Calculated properties

Pa5N7Te3 in No. 129, (001) surface plane; r²SCAN; work function Φ: 5.93 eV
CuTaZrGeSi2Se in No. 129; r²SCAN; net magnetic moment μ: 0.00 μB/atom
BiGeSe2I in No. 160; r²SCAN+D4; crystal density: 6.32 g/cm^3; ΔE vs. competing phases: 55 meV per atom
ordered W0.5Mo0.5B in No. 109; LDA; G-modulus: 223 GPa; Young's modulus E: 555 GPa
cubic antiperovskite SnBa3O; HSE06; calculated E_gap: 0.00 eV
Sc4Cr5Re2O28 in P1; r²SCAN+rVV10; G-modulus: 14 GPa; Young's modulus E: 33 GPa
BaO (barium oxide) in No. 194; PBEsol; enthalpy of formation: -2.59 eV/atom; vs observed: BaO (Fm-3m): formation enthalpy -133 kcal/mol (291 K)
Sc17Ti4Ta4C21 (scandium titanium tantalum carbide) in No. 2, (011) surface plane; r²SCAN; surface formation energy: 2.09 J/m2
BiAg2Br2F3 in No. 12; HSE06; net magnetic moment μ: 0.00 μB/atom
B2Se3 in No. 9; r²SCAN; B_0: 72 GPa
ZnPdF6 (zinc palladium fluoride) in No. 148; r²SCAN+rVV10; B_0: 52 GPa
Na2MgSi (sodium magnesium silicide) in No. 194, elements: Mg and Si; r²SCAN; ΔE for the lowest-energy Mg↔Si site swap: 2.01 eV
TlHfO(AsO4) in Pna21, start: r²SCAN; GW (G₀W₀@r²SCAN); calculated E_gap: 6.09 eV
Sc3V6C8 (scandium vanadium carbide) in No. 162; r²SCAN; atomic volume: 10.7 Å³ per atom
LiTi3O4 in C2/m; r²SCAN (remark: the magnetic order is undecided); net magnetic moment μ: 0.03 μB/atom
In3Bi3O2F14 in No. 7; r²SCAN+rVV10; net magnetic moment μ: 0.00 μB/atom